DFT results

formula; case; method; remark; binding energy of the Ru 3d5/2 photoemission line (zero at the Fermi level, calibrated using one measured line) [eV]; Ru 3d5/2 binding energy shift relative to the substrate peak [eV]
Ru(0001), with a quarter layer of O in hcp hollows (2×2); "surface Ru atom (bonded to H and 9 Ru, and to C of the adsorbate; 1.1 Å below the adsorbate-free surface's top heavy atom) beside intact adsorbed CoCp2, coverage 0.99 per nm²"; PBEsol ΔSCF on r²SCAN+rVV10 geometries; its lab check passed, but had no case like this; 279.67; -0.32